Formula	Space group	Theory	Remark	Surface energy [J m-2]
BiAsO3(011) surface	Pna21	r²SCAN	may be polar	0.5